{"formula": "an intermediate of the gas-phase reaction Hf(CH3)2Cp2 + SiCl(OSiH3)3 → Hf(CH3)2CpCl + Si(OSiH3)3(cyclo[CHCHCHCHCH])", "case": "singlet, whose only reacting bonds are the old Hf-C and the new Si-C; second reactant: a molecular model of a chloride; surface modeled: silica", "xc": "PW6B95-D3(BJ)//ωB97X-D3(BJ)", "remark": "not checked against measurements", "298 K enthalpy referenced to the isolated reactants [kJ mol⁻¹]": 125.1}
{"formula": "reactant-side complex (gas-phase oxidative addition, CoCl2 + HI → CoHCl2I)", "case": "quartet spin state", "xc": "PW6B95-D3(BJ)//ωB97X-D3(BJ)", "remark": "not checked against measurements", "298 K enthalpy referenced to the isolated reactants [kJ mol⁻¹]": -39.7}
{"formula": "reactant-side complex (gas-phase oxidative addition, Ru(CH2CHCH2)2 + SiH2Cl2 → Ru(CH2CHCH2)2(SiH2Cl)Cl)", "case": "2S+1 = 1", "xc": "PBE0-D3(BJ)//ωB97X-D3(BJ)", "remark": "not checked against measurements", "298 K enthalpy referenced to the isolated reactants [kJ mol⁻¹]": -170.0}
{"formula": "product complex of the gas-phase ligand exchange AlH(C2H5)2 + AlH3 → AlH2(C2H5) + AlH2(C2H5)", "case": "2S+1 = 1", "xc": "PW6B95-D3(BJ)//ωB97X-D3(BJ)", "remark": "not checked against measurements", "298 K enthalpy referenced to the isolated reactants [kJ mol⁻¹]": -154.6}
{"formula": "product complex for the gas-phase protonolysis reaction Rh(CH3O)2F4 + CH3OH → Rh(CH3O)3F3 + HF", "case": "quartet spin state", "xc": "r2SCAN-D4//ωB97X-D3(BJ)", "remark": "not checked against measurements", "298 K enthalpy referenced to the isolated reactants [kJ mol⁻¹]": -78.9}
{"formula": "reactant complex of the gas-phase ligand exchange W((CH3)3CN)2(N(CH3)2)2 + AlH3 → WH((CH3)3CN)2(N(CH3)2) + AlH2(N(CH3)2)", "case": "2S+1 = 1", "xc": "r2SCAN-D4//ωB97X-D3(BJ)", "remark": "not checked against measurements", "298 K enthalpy referenced to the isolated reactants [kJ mol⁻¹]": -147.8}
{"formula": "reactant-side complex (gas-phase silylation, CuI + Si2Cl6 → Cu(SiCl3) + SiCl3I)", "case": "2S+1 = 1", "xc": "ωB97M-V//ωB97X-D3(BJ)", "remark": "not checked against measurements", "298 K enthalpy referenced to the isolated reactants [kJ mol⁻¹]": -67.5}
{"formula": "product complex for the gas-phase protonolysis reaction AlHCl2 + H2 → AlH2Cl + HCl", "case": "2S+1 = 1", "xc": "r2SCAN-D4//ωB97X-D3(BJ)", "remark": "not checked against measurements", "298 K enthalpy referenced to the isolated reactants [kJ mol⁻¹]": 122.0}